Q: What does RPBE on r²SCAN+rVV10 geometries give for tetragonal P4mm PbTiO₃ (001) grown on a SrO-terminated SrRuO₃(001) bottom electrode and capped with an Ir(001) top electrode, in short circuit (17 cation planes thick, ending in TiO2, cubic perovskite SrRuO3 and fcc Ir strained to fit the film, abrupt single-domain model, polarized away from the top interface, reached by spontaneous reversal from the opposite polarity) (remark: the same calculation in HSE06 missed its lab check; carriers spilled into the film in r2SCAN+rVV10, so barriers and fields reflect a pinned band edge, not the interface)?
A: The Φn (P pointing away from the interface) is 0.40 eV, the n-type SBH (polarization into the interface) is -0.27 eV, the Φp (P pointing away from the interface) is 1.33 eV and the hole barrier height for polarization directed toward the interface is 2.00 eV.